{"formula": "NaLi₂PbF₈", "sg": "P2/m", "xc": "r²SCAN", "energy of formation [eV/atom]": -2.4}
{"formula": "Ni2IrSn", "sg": "P4/mmm", "xc": "r²SCAN", "energy of formation [eV/atom]": -0.1}
{"formula": "La2PdCu3", "sg": "Pmm2", "xc": "r²SCAN", "energy of formation [eV/atom]": -0.4}
{"formula": "Na₂B₂Se₇", "sg": "C2/c", "xc": "r²SCAN", "energy of formation [eV/atom]": -0.5}
{"formula": "Sr2MgGa2", "sg": "C2/m", "xc": "r²SCAN", "energy of formation [eV/atom]": -0.4}
{"formula": "AcUPO₂", "sg": "Cmcm", "xc": "r²SCAN", "energy of formation [eV/atom]": -3.0}
{"formula": "Mn₇F₁₈", "sg": "P1̄", "xc": "r2SCAN+U", "energy of formation [eV/atom]": -2.8}
{"formula": "MnCo₂Ni₅", "sg": "Fmm2", "xc": "r²SCAN", "energy of formation [eV/atom]": -0.1}
{"formula": "Ti₂Sb", "sg": "P4/nmm", "xc": "r²SCAN", "energy of formation [eV/atom]": -0.5}
{"formula": "C₇H₁₅NO₁₀Zn", "sg": "P1̄", "xc": "r2SCAN+rVV10", "energy of formation [eV/atom]": -0.8}
{"formula": "WCrAl₂", "sg": "P4mm", "xc": "r²SCAN", "energy of formation [eV/atom]": -0.1}
{"formula": "K₂PoCl₈", "sg": "C2/m", "xc": "r2SCAN+rVV10", "energy of formation [eV/atom]": -1.3}